Calculated properties

1. α-GeTe [R3m], (112̄0) surface plane, 16.9 Å thick film: HSE06@PBE electron affinity 3.89 eV [measured: GeTe (R3m): electron affinity = 4.2 eV (2e+20 carriers per cm³, from Al-Al2O3-GeTe junction, tunnelling)]
2. Ga₂AlP₂As [P3m1], (112̄0) surface plane, 3.9 Å thick film: HSE06@PBE electron affinity 3.44 eV